crystal	case	functional	remark	nearest-neighbor Re-Se distance (charge state +1) [angstrom]	magnitude of the Re displacement from its lattice site for defect charge +1 [angstrom]
rhombohedral bismuth selenide	Re substituting for Bi (ReBi)	hybrid DFT (HSE06)	this charge state isn't settled	2.55	0.28